Simulation summary

At the DD-PBE0 level, an O vacancy in amorphous Ga-Zn oxide (Ga:Zn = 1:5) (150-atom sample no. 7, Fermi level at the conduction band minimum, against ½O2) (remark: a learned potential made the glass; not checked against measurements; corrected for the glass's own relaxation) shows a sum of the lowest formation energy and the long-range migration barrier, charge +2 of 4.87 eV.
At the HSE06 on r2SCAN geometries level, a Ga atom (neighbours O at 1.82, 1.82, 1.86 and 1.88 Å; nearest metal Ga at 2.99 Å; 4.59 Å from the defect) at an O vacancy (charge +1; the missing O was bonded to 1 In, 1 Ga and 1 Zn; nearest metals Ga at 1.6 Å, In at 2.0 Å, Zn at 2.4 Å, Zn at 3.2 Å and Zn at 3.3 Å) in amorphous oxide with a metal composition of In:Ga:Zn = 1:1:2 (remark: a learned potential made the glass; this form is never the stable one in HSE06) shows a s-projected atomic spin population (PAW sphere) of 0.001 electrons, a p contribution to the atom's net spin in its projector augmented-wave (PAW) sphere of 0.001 electrons and a d component of the site-projected spin magnetisation (PAW sphere) of 0.001 electrons.